Simulation summary

According to PBEsol+D3, Rb6Tl3As2P (C2, No. 5) (remark: doubtful: it includes the strain energy of another functional's geometry) has a ΔE_mix vs. Amm2 Rb2TlAs and Amm2 Rb2TlP of 0.335 meV/atom.